NaCd2InS4 in I-42m, lattice parameters set to AgCd2InS4 values by PBEsol => c33 69.97 GPa, c44 15.88 GPa, polycrystalline Poisson's ratio ν (Hill average) 0.422, longitudinal sound velocity vl (polycrystalline) 4.221 km s⁻¹, aggregate shear-wave velocity VS 1.554 km s⁻¹, Debye temperature (elastic) 181.2 K
Ru2AgNiAl4 in P4mm by r2SCAN => c33 201.0 GPa, c44 96.04 GPa, polycrystalline Poisson's ratio ν (Hill average) 0.274, longitudinal sound velocity vl (polycrystalline) 6.170 km s⁻¹, aggregate shear-wave velocity VS 3.443 km s⁻¹, Debye temperature (elastic) 477.6 K
Nb4CrMoB4 in P4/m by r2SCAN => c33 503.6 GPa, c44 216.3 GPa, polycrystalline Poisson's ratio ν (Hill average) 0.205, longitudinal sound velocity vl (polycrystalline) 8.246 km s⁻¹, aggregate shear-wave velocity VS 5.023 km s⁻¹, Debye temperature (elastic) 725.1 K
HfNb3N2 in P4mm by PBEsol => c33 396.2 GPa, c44 86.78 GPa, polycrystalline Poisson's ratio ν (Hill average) 0.289, longitudinal sound velocity vl (polycrystalline) 6.031 km s⁻¹, aggregate shear-wave velocity VS 3.288 km s⁻¹, Debye temperature (elastic) 459.3 K
Zr6WPd in I4/mmm, on the lattice of Nb6WPd by r2SCAN => c33 242.5 GPa, c44 67.83 GPa, polycrystalline Poisson's ratio ν (Hill average) 0.392, longitudinal sound velocity vl (polycrystalline) 5.123 km s⁻¹, aggregate shear-wave velocity VS 2.160 km s⁻¹, Debye temperature (elastic) 280.9 K
CdI2-type hafnium(IV) selenide by optB88-vdW => c33 37.81 GPa, c44 9.80 GPa, polycrystalline Poisson's ratio ν (Hill average) 0.232
Ti2FeIr2PdZn2 in P-4m2 by HSE06 => c33 291.2 GPa, c44 127.1 GPa, polycrystalline Poisson's ratio ν (Hill average) 0.294, longitudinal sound velocity vl (polycrystalline) 5.465 km s⁻¹, aggregate shear-wave velocity VS 2.954 km s⁻¹, Debye temperature (elastic) 410.2 K
Hf8Si in I4/mmm by PBEsol => c33 157.9 GPa, c44 74.59 GPa, polycrystalline Poisson's ratio ν (Hill average) 0.313, longitudinal sound velocity vl (polycrystalline) 3.735 km s⁻¹, aggregate shear-wave velocity VS 1.950 km s⁻¹, Debye temperature (elastic) 238.2 K
BaGeO3 in R-3m, on the lattice of BaSiO3 by PBEsol => c33 445.5 GPa, c44 76.88 GPa, polycrystalline Poisson's ratio ν (Hill average) 0.290, longitudinal sound velocity vl (polycrystalline) 6.666 km s⁻¹, aggregate shear-wave velocity VS 3.626 km s⁻¹, Debye temperature (elastic) 530.9 K
HfTaFe4 in P-3m1 by r2SCAN => c33 325.3 GPa, c44 80.95 GPa, maximum spin magnetic moment on a single atom 2.582 Bohr magnetons, polycrystalline Poisson's ratio ν (Hill average) 0.260, longitudinal sound velocity vl (polycrystalline) 5.090 km s⁻¹, aggregate shear-wave velocity VS 2.899 km s⁻¹
tungsten diboride in R-3m by BEEF-vdW => c33 897.1 GPa, c44 284.5 GPa, polycrystalline Poisson's ratio ν (Hill average) 0.184, longitudinal sound velocity vl (polycrystalline) 7.356 km s⁻¹, aggregate shear-wave velocity VS 4.575 km s⁻¹, Debye temperature (elastic) 705.6 K
Ta4C3 in R-3m, on the lattice of Hf4C3 by r2SCAN => c33 264.2 GPa, c44 99.94 GPa, polycrystalline Poisson's ratio ν (Hill average) 0.165, longitudinal sound velocity vl (polycrystalline) 4.838 km s⁻¹, aggregate shear-wave velocity VS 3.066 km s⁻¹, Debye temperature (elastic) 414.3 K
Nb4Ni3 in P6/mmm, on the lattice of Nb4Au3 by HSE06 => c33 196.2 GPa, c44 49.98 GPa, polycrystalline Poisson's ratio ν (Hill average) 0.175, longitudinal sound velocity vl (polycrystalline) 4.617 km s⁻¹, aggregate shear-wave velocity VS 2.897 km s⁻¹, Debye temperature (elastic) 364.1 K
Li3AgLu4Se8 in P-3m1 by PBEsol => c33 92.47 GPa, c44 21.68 GPa, polycrystalline Poisson's ratio ν (Hill average) 0.262, longitudinal sound velocity vl (polycrystalline) 3.601 km s⁻¹, aggregate shear-wave velocity VS 2.046 km s⁻¹, Debye temperature (elastic) 242.6 K
Ti2TaVN2 in P4mm by PBEsol => c33 416.9 GPa, c44 104.6 GPa, polycrystalline Poisson's ratio ν (Hill average) 0.297, longitudinal sound velocity vl (polycrystalline) 6.795 km s⁻¹, aggregate shear-wave velocity VS 3.654 km s⁻¹, Debye temperature (elastic) 535.4 K
Ru4Ni5 in I4/mmm by PBEsol => c33 423.1 GPa, c44 165.9 GPa, polycrystalline Poisson's ratio ν (Hill average) 0.295, longitudinal sound velocity vl (polycrystalline) 6.383 km s⁻¹, aggregate shear-wave velocity VS 3.443 km s⁻¹, Debye temperature (elastic) 502.5 K